single Au adatom at a close-packed step on vicinal Ta(110) by transition-state theory on r2SCAN+rVV10 with PBEsol's prefactor (remark: this method missed its lab check on barriers; the slab's magnetism may be an artefact) -> rate per path of hopping along the step's foot (25 °C) 23000 s⁻¹, rate per path of hopping along the step's foot (100 °C) 860000 s⁻¹, rate per path of hopping along the step's foot (250 °C) 5.3e+07 s⁻¹, rate per path of hopping along the step's foot (400 °C) 5.2e+08 s⁻¹
single Co adatom at a close-packed step on vicinal V(110) by transition-state theory on RPBE with PBEsol's prefactor (remark: the same calculation in r2SCAN+rVV10 missed its lab check on barriers; the adatom is metastable, as it's lower once it enters or rearranges the surface; functionals disagree on its spin) -> rate per path of hopping along the step's foot (25 °C) 1.1e+07 s⁻¹, rate per path of hopping along the step's foot (100 °C) 1.4e+08 s⁻¹, rate per path of hopping along the step's foot (250 °C) 2.3e+09 s⁻¹, rate per path of hopping along the step's foot (400 °C) 1.1e+10 s⁻¹